Task: estimate the r²SCAN result for Mg12Sc2N3 (R-3m, no. 166).
Answer: V/N 18.6 Å3/atom

Q: What does HSE06+D3 give for TlBiTe2 (R3m)?
A: The total magnetic moment per atom is 0.00 μB/atom.

Q: What does PBEsol give for a (10-12)-oriented surface of Hg5Ba (P6/mmm, no. 191)?
A: The surface energy per unit area is 0.44 J/m2.

Task: estimate the phonons at Γ and the response to a field (r2SCAN+rVV10) result for beta-V2O5 (P21/m, no. 11) (temperature: 900, bands: hse06, carriers: electrons, doping: 19).
Answer: static dielectric constant used in AMSET 28.9 and effective polar-optical-phonon (POP) energy 82 meV

Task: estimate the r²SCAN result for Be2ZnPo3 (Fdd2).
Answer: density ρ 7.21 g/cm3, energy relative to competing phases 9 meV atom⁻¹ and cohesion energy 2.78 eV per atom

Q: What does r²SCAN give for InZnMg3AsSe4 (R3m, no. 160)?
A: The shear elastic modulus is 21 GPa and the E-modulus is 56 GPa.

Q: What does r2SCAN+rVV10 give for Ca3Tl4O9 (C2/m, no. 12)?
A: The density ρ is 8.14 g/cm3, the energy relative to competing phases is 7 meV atom⁻¹ and the cohesion energy is 4.38 eV per atom.

Task: estimate the r2SCAN+rVV10 result for AuRbH3 (I4/mmm, no. 139).
Answer: bulk modulus B 20 GPa